DFT results

ClKPTi (space group R3m) / DFT (PBEsol) (remark: doubtful) / mean density of states in a window of roughly ±0.2 eV centred on EF: 0.476 states/eV per atom / spin polarization ratio near the Fermi energy: 82.92 %
Mn3Ni (space group Pm-3m) / DFT (PBE) (remark: not the ground state; doubtful) / magnetic moment per atom: 0.28 μB per atom
CGeSi2 (space group Pmn2_1), under biaxial strain of +0.75% in the (001) plane / DFT (PBEsol) / mean density of states in a window of roughly ±0.2 eV centred on EF: 0.175 states/eV per atom / strain energy Es: 1.387 meV per atom / avg. in-plane stress (+ = tension): 2.281 GPa
Li2ZnSnSe4 (space group I-4), +2% biaxial strain in the (001) plane, other dimensions held / DFT (PBE) / direction-averaged hole mass mh (harmonic mean): 0.441 m₀ / strain energy Es: 3.861 meV per atom / avg. in-plane stress (+ = tension): 1.247 GPa
LaTiO3 (space group I4/mcm) / BLYP (remark: doubtful: it includes the strain energy of another functional's geometry) / ΔHf: -3.35 eV atom⁻¹
O4TiV (space group I-4m2), under biaxial strain of -0.75% in the (001) plane / DFT-LDA / length of lattice vector a: 3.693 Å / lattice constant c: 9.357 Å / D_calc: 4.237 g/cm3 / average nearest-neighbor distance: 1.886 Å / minimum first-shell distance around Ti: 1.895 Å / maximum first-shell bond length around titanium: 2.000 Å
LaYB6C6 (space group R3m) / rev-vdW-DF2 / mean density of states in a window of roughly ±0.4 eV centred on EF: 0.190 states/eV per atom
ScRu2 (space group P63/mmc), +0.75% biaxial strain in the (10-10) plane / DFT (PBEsol) / volume per atom: 15.9 A^3/atom